Calculated properties

[r2SCAN] EuYBrF4 [P4/nmm, tetragonal]: energy of formation = -3.92 eV/atom